DFT results

According to rev-vdW-DF2, a free-standing 2D crystal of GST124 (GeSb2Te4) (space group R3m) (1 monolayer) (remark: doubtful) has an EA of 4.37 eV. At the PBE+D3(BJ) level, a free-standing 2D crystal of tetradymite-type Sb2SeTe2 (2L) shows an EA of 4.31 eV.